Relaxed structures from a DFT study of the aqueous cleavage of the B-O bond of B(OH)2-OSi(OH)3 (a cluster model of borosilicate glass) by H3PO4; no further explicit waters

They can include metastable forms and fragments. Learned potentials proposed many of the starting structures.

The reactants' complex (1 B, 8 H, 10 O, 1 P and 1 Si atoms, singlet), relaxed in B3LYP-D4 in a continuum of water:
21
pbc="F F F"
O 1.432 -1.203 -0.55
Si 1.445 -0.649 1.008
O 2.595 -1.36 1.913
O 1.683 0.947 0.93
O 0.063 -1.076 1.752
B -1.281 -0.861 1.846
O -2.019 -1.434 2.841
O -1.924 -0.052 0.932
O -1.627 0.622 -1.62
P -0.305 1.359 -2.043
O -0.667 2.118 -3.374
O 0.256 2.196 -0.952
O 0.694 0.293 -2.619
H 1.233 -2.138 -0.72
H 3.525 -1.252 1.664
H 1.173 1.48 0.263
H -1.488 -1.971 3.449
H -2.871 0.055 1.116
H -1.692 0.373 -0.651
H -1.272 2.874 -3.273
H 1.046 -0.322 -1.911

The products' complex (1 B, 8 H, 10 O, 1 P and 1 Si atoms, singlet), relaxed in B3LYP-D4 in a continuum of water:
21
pbc="F F F"
O -1.841 -0.609 -0.979
Si -1.513 0.983 -0.82
O -1.45 1.496 0.738
O 0.035 1.223 -1.299
O -2.636 1.775 -1.687
B 1.107 -2.086 0.123
O 2.315 -2.698 0.252
O 0.157 -2.51 -0.743
O 2.172 1.036 0.344
P 1.699 0.174 1.577
O 0.626 0.999 2.376
O 0.828 -0.985 0.942
O 2.827 -0.233 2.426
H -2.758 -0.925 -1.017
H -2.275 1.605 1.239
H 0.309 0.927 -2.182
H 2.435 -3.447 -0.352
H -0.618 -1.906 -0.801
H 1.453 1.199 -0.325
H -0.186 1.237 1.847
H -2.684 2.744 -1.659

An intermediate (1 B, 8 H, 10 O, 1 P and 1 Si atoms, singlet), relaxed in B3LYP-D4 in a continuum of water:
21
pbc="F F F"
O 1.986 0.771 0.911
Si 1.358 1.648 -0.354
O 0.668 3.03 0.173
O 2.549 2.194 -1.323
O 0.376 0.631 -1.112
B -0.969 0.151 -0.985
O -1.127 -1.034 -1.824
O -1.942 1.171 -1.123
O -1.272 -2.322 2.264
P -0.462 -1.657 1.103
O -0.316 -2.678 -0.064
O -1.11 -0.392 0.568
O 0.898 -1.39 1.791
H 2.603 1.199 1.527
H -0.126 2.978 0.725
H 3.14 1.555 -1.749
H -2.054 -1.201 -2.05
H -2.848 0.843 -1.036
H -2.123 -2.729 2.019
H -0.614 -2.215 -0.935
H 1.384 -0.551 1.474

An intermediate (1 B, 8 H, 10 O, 1 P and 1 Si atoms, singlet), relaxed in B3LYP-D4 in a continuum of water:
21
pbc="F F F"
O 3.287 1.354 -0.683
Si 1.705 1.022 -0.716
O 0.952 2.338 -0.182
O 1.273 0.487 -2.187
O 1.441 -0.27 0.371
B 0.076 -1.197 0.493
O 0.311 -2.431 -0.124
O -0.222 -1.274 1.881
O -2.388 0.141 1.688
P -2.017 0.619 0.236
O -3.274 0.332 -0.673
O -1.683 2.06 0.119
O -0.861 -0.314 -0.246
H 3.928 0.753 -1.094
H -0.037 2.328 -0.061
H 0.363 0.184 -2.333
H 0.441 -2.363 -1.081
H -0.169 -2.178 2.225
H -1.668 -0.46 2.049
H -3.621 -0.578 -0.643
H 2.164 -0.552 0.961
